First-principles data

compound; symmetry; system; method; remark; result; lab value
rhombohedral ordered ScTe₀.₅Se₀.₅(101̄0); R3̄m; 11.4 Å thick layer; DFT-PBEsol; -; surface energy σ 1.0 J/m2; -
Sc2Ag3; I4/mmm; neutral N interstitial, 25-atom cell; DFT-PBEsol; -; DOS within ~0.4 eV of E_F 0.640 states/eV per atom; -
tetragonal Li₂TlAsS₄(100); I4̄2m; 6.6 Å thick layer; DFT-r2SCAN; -; surface energy σ 0.3 J/m2; -
cubic MnRh₂In; Fm3̄m; Pb-for-In substitution, 1-in-8 replacement; DFT-HSE06; "not the ground state; doubtful"; total spin magnetic moment of the cell 39 μB; -
CaCu2Sb2O4Se2; C2/m; Bi substituting for Sb, 1 in 8; optB88-vdW; doubtful: it includes the strain energy of another functional's geometry; energy of substitution 0.3 eV; -
cubic CaCu₃Sn₄O₁₂; Im3̄; neutral Sn vacancy, 40 atoms per supercell; DFT-PBEsol; -; "total spin magnetic moment of the cell 2 μB; largest single-site spin moment (m_max) 0.183 μB"; -
Hf4RhCu; P4/mmm; -; PET-OMAD-S (machine-learned potential); -; "second-order elastic constant C44 70.31 GPa; Poisson's ratio (Voigt–Reuss–Hill average) 0.325; longitudinal wave velocity of the polycrystalline aggregate 3.820 km s⁻¹; transverse elastic wave velocity in the polycrystal 1.945 km s⁻¹; Debye temperature from elastic constants 246.6 K"; -
ZrRhSn; P-62c; Ag substituting for Rh (9-fold site), 1 in 12; optB88-vdW; -; DOS within ~0.4 eV of E_F 0.459 states/eV per atom; -
cubic HfCo₄Ag; F4̄3m; neutral N interstitial defect, 24 atoms per supercell; PBEsol+DMFT; -; "long-time d-shell moment in the paramagnet (maximum over sites) 0.763 μB; largest instantaneous d-electron local moment 1.579 μB"; -
tetragonal Ti₅Zn₂Al(100); I4/mmm; 7.9 Å thick layer; DFT-r2SCAN; -; workfunction 3.9 eV; -
ZrW2O8; P-3m1; -; mBEEF; -; electron band mass 0.86 m₀; -
orthorhombic HfNb₂Zr₃GeSi₂; Amm2; -; AM05; doubtful: it includes the strain energy of another functional's geometry; enthalpy of mixing ΔH_mix from the P6̄2m end members Hf₃Zr₃GeSi₂ and Nb₃Zr₃GeSi₂ -9.360 meV atom⁻¹; -
CdHg3Zn2S6; P3m1; neutral S vacancy (site 1 of 6), 36-atom cell; DFT-HSE06; -; "average nearest-neighbor outward relaxation at the defect site -0.325 Å; maximum host-atom displacement 0.570 Å"; -
rhombohedral BaNiGa₂; R3̄m; -; DFT-r2SCAN; -; "lattice parameter a 4.171 Å; unit-cell parameter c 18.03 Å; ρ 6.151 g/cm^3; ⟨d_NN⟩ 2.713 Å; minimum nearest-neighbour distance 2.466 Å"; -
orthorhombic KH₂N; P2₁2₁2; neutral N vacancy, 32 atoms per supercell; DFT (LDA); doubtful: the moment doesn't fit the electron count, so bands are partly filled on this k-mesh; "theoretical widest band gap in the vicinity of the Fermi level 1.873 eV; theoretical E_gap (HOMO-LUMO) 0.000 eV"; -
Ta2W3Mo4; P-3m1; -; PET-OMat-S (machine-learned potential); -; "second-order elastic constant C44 122.9 GPa; Poisson's ratio (Voigt–Reuss–Hill average) 0.309; longitudinal wave velocity of the polycrystalline aggregate 5.259 km s⁻¹; transverse elastic wave velocity in the polycrystal 2.765 km s⁻¹; Debye temperature from elastic constants 362.6 K"; -
tetragonal MoPt₂Ag; P4/mmm; -; DFT-r2SCAN; -; V/N 16 Å^3/atom; -
tetragonal Sc₄IrZn₃; P4/mmm; neutral Sc antisite on the Zn site (site 1 of 3), 32 atoms per supercell; DFT-HSE06; -; DOS within ~0.4 eV of E_F 0.526 states/eV per atom; -
triclinic copper(II) tantalate(001); P1̄; 5.9 Å thick layer; HSE12s; not the ground state; theoretical E_g 5.1 eV; bulk CuTa2O6 (phase not stated): band gap = 2.4 eV
tetragonal CaMnFeGe₂(100); I4̄m2; 3.9 Å thick layer; DFT-HSE06; -; total magnetic moment per atom 1.2 μB/atom; -
monoclinic Nb₂Pt₂Ag₃Pd₅; Cm; -; DFT-r2SCAN; -; "transverse elastic wave velocity in the polycrystal 2.369 km s⁻¹; Debye temperature from elastic constants 315.0 K"; -
rhombohedral MgCo₄Ga₃(112̄0); R3̄m; 8.1 Å thick layer; DFT-r2SCAN; -; workfunction 4.6 eV; -
Ti2NbCo4Ag; P2/m; -; DFT-r2SCAN; doubtful; total magnetic moment per atom 0.3 μB/atom; -
monoclinic Ag₂ZnSiO₄; Pc; As-for-O substitution (site 1 of 4), 1-in-16 replacement; DFT-HSE06; -; "theoretical widest band gap in the vicinity of the Fermi level 0.877 eV; theoretical E_gap (HOMO-LUMO) 0.877 eV; total spin magnetic moment of the cell 1 μB; largest single-site spin moment (m_max) 0.253 μB"; -
RbNpCuS3; Cmcm; -; PBEsol+SOC; -; total magnetic moment per atom 0.4 μB/atom; -
tetragonal TiW₄(110); I4/m; 10.0 Å thick layer; MS-PBEl; -; DOS within ~0.2 eV of E_F 0.898 states/eV per atom; -
tungsten(IV) telluride; -; Se-for-Te substitution in a sheet, dopant: Se, 7.14%; HISS+SOC; -; "theoretical widest band gap in the vicinity of the Fermi level 1.176 eV; theoretical E_gap (HOMO-LUMO) 1.176 eV"; -
rhombohedral MgCr₅TeSe₇; R3m; -; DFT-PBEsol; doubtful: the average over energy may be far from the value at the Fermi level itself, and can even change the other way; DOS within ~0.4 eV of E_F 0.305 states/eV per atom; -
Ba3Sn2; P43212; -; HSEsol; -; theoretical E_g 0.8 eV; -
rhombohedral TaRe₃S₄Te₄; R3m; As-for-S substitution (next to 3 Re), 1-in-16 replacement; DFT (LDA); -; DOS within ~0.4 eV of E_F 0.448 states/eV per atom; -
tetragonal Sc₅Ru₄In(110); P4/mmm; 9.1 Å thick layer; r2SCAN+D3(BJ)-ATM; -; surface energy σ 2.0 J/m2; -
tetragonal ordered ZrSiTe₀.₅S₀.₅; P4mm; -; DFT-r2SCAN; -; "arithmetic mean of the Voigt and Reuss shear moduli 61.56 GPa; isotropic Young's modulus in the Voigt–Reuss–Hill (VRH) scheme 144.3 GPa; second-order elastic constant C11 229.6 GPa; second-order elastic constant C12 45.46 GPa; second-order elastic constant C13 40.34 GPa; second-order elastic constant C33 65.50 GPa"; -